Computed values

## elementary step *SiBrCl3 → *SiCl3 + *Br on the Si/Ti-terminated (131) facet of TiSi2 (C54 structure, a < b < c)
harmonic transition-state theory on RPBE//rev-vdW-DF2 results
remark: no saddle was found on the path; the reactant is unbound in this method, so this means little
200 °C forward rate constant, log10(k/s⁻¹): 13.0
300 °C forward rate constant, log10(k/s⁻¹): 13.1
400 °C forward rate constant, log10(k/s⁻¹): 13.1

## the reaction ZrCl4* + Si* → ZrCl3* + SiCl* on Si-terminated ZrSi2(021) (axes c < a < b)
optB88-vdW//rev-vdW-DF2 results
remark: the same calculation in rev-vdW-DF2 missed its lab check
activation barrier with respect to the separately adsorbed reactants: 0.70 eV

## elementary step cyclo[C(O)CCHCHCHCHCHCH]* → cyclo[C(O)CCCHCHCHCHCH]* + H* on the Cu(111) surface
harmonic transition-state theory on r²SCAN+rVV10//rev-vdW-DF2 results
remark: the same calculation in rev-vdW-DF2 missed its lab check on barriers
200 °C forward rate constant, log10(k/s⁻¹): 0.3
300 °C forward rate constant, log10(k/s⁻¹): 2.7
400 °C forward rate constant, log10(k/s⁻¹): 4.4
log10(k_rev/s⁻¹) at 300 °C, per site at unit coverages: 6.0

## Al-site Cl at the commensurate NiAl(110)/3C-SiC(111) heterointerface, Si-terminated on the SiC side, one solute atom per 1.16 nm², with SiC strained 1.4% and -0.6% to fit a 10:14 surface-cell match at 10.9° rotation
DFT (PBEsol) results
remark: the same calculation in r2SCAN missed its lab check; an idealized interface, with no sites tried inside the SiC; includes a transfer of charge that parted faces wouldn't have
Rice-Wang change in cleavage work per impurity atom (negative when embrittling), impurity left on the SiC side of the cleaved interface: -1.96 eV

## amorphous phase of In-Ga-Zn-O with 4:2:3 cation stoichiometry, O atom (bonded to 2 In and 1 Ga; 2.62 Å from the defect) at an O vacancy holding two H (charge +2; as one H on metal and a hydroxyl; the missing O was bonded to 3 In; nearest metals In at 2.1 Å, In at 2.5 Å, Zn at 2.8 Å, In at 2.9 Å and Zn at 3.4 Å)
HSE06 on r²SCAN geometries results
remark: such values missed their lab check; a learned potential made the glass
¹⁷O NMR quadrupolar coupling parameter C_Q: 5.92 MHz

## Al2O3 with an amorphous structure, reaction Al-O + HCl → Al-Cl + H-O of one molecule with one Al-O bond, one bond selected for low ETS, r = 1.88 Å, CN(attacked Al) = 5 O, CN(leaving O) = 3 Al, θ(Al–O–Al) = 94° and 131° relative to the bond
PBE0-D3(BJ) on r²SCAN+rVV10 geometries results
remark: a learned potential made the glass; the molecule falls apart with no barrier; the attacked bond doesn't fully break
theoretical Γ–Γ gap of the periodic cell in the product configuration: 6.23 eV

## aqueous cleavage of the Hf-N bond of Hf(NH2)3-NHHf(NH2)3 (a cluster model of a nitrogen-rich nitride of Hf) by HCl, 3 extra explicit H2O, [preassociated etchant] = 1 M, via initial coordination of the entering group to the metal
r²SCAN-D4/SMD//B3LYP-D4 results
remark: this method missed its lab check; the change with temperature is unreliable; rough, as its top isn't a saddle; the metal has fewer neighbors than in many solids, so may react far more easily than its film; the metal may hold too few waters; ωB97M-V's barriers on metals are below measured ones; forms with a further bridge, which can be much lower, were left out
common logarithm of the transition-state theory (TST) rate per bond per second with 1 molar pre-associated etchant at 80 °C: 5.6

## 4H-SiC, In_C, 4H structure, h site of the C sublattice, defect charge -1, 1 × 10^20 defects per cm³, scattering by free carriers omitted, mean over directions
HSE06 (partly with r²SCAN force constants) + T-matrix and Boltzmann transport results
remark: the same calculation in r2SCAN missed its lab check on dopants that give free carriers; the defect's scattering is probably a little low; from a small supercell, whose images affect the defect strongly
κL (300 K, defect IFC perturbation only): 247 W/m-K

## reaction MnBr2(g) + e⁻ → MnBr⁺(g) + Br⁻(g) + e⁻
PBE0-D3(BJ)//ωB97X-D3(BJ) results
remark: not checked against measurements
0 K thermochemical threshold energy: 8.39 eV

## clean wurtzite ZnO(10-10) surface, ligand transfer O* + COCl2 → O-COCl* + Cl*, which hands Cl to a top Zn atom (originally bonded to 3 O), surface unit cell of 1.34 nm²
r²SCAN+rVV10 results
remark: not checked against measurements
intrinsic activation energy (relative to the adsorbed reactant): 0.06 eV
apparent activation barrier relative to the separated reactants: -0.78 eV
activation barrier in the reverse direction: 2.33 eV
overall activation barrier (maximum energy increase from any state to a subsequent one): 0.06 eV

## the gas-phase dissociative electron attachment e⁻ + InCpMe → InCp⁻ (rearranged) + CH3
B2GP-PLYP-D3(BJ)//ωB97X-D3(BJ) results
remark: not checked against measurements
0 K thermochemical threshold energy: 0.28 eV

## Mo(CH2CHCH2)* dissociation to Mo(CH2CHCH)* + H* at the (110) surface of molybdenum
harmonic transition-state theory on optB88-vdW//rev-vdW-DF2 results
remark: the same calculation in rev-vdW-DF2 missed its lab check on barriers
200 °C forward rate constant, log10(k/s⁻¹): 5.1
300 °C forward rate constant, log10(k/s⁻¹): 6.6
400 °C forward rate constant, log10(k/s⁻¹): 7.6
log10(k_rev/s⁻¹) at 300 °C, per site at unit coverages: 3.6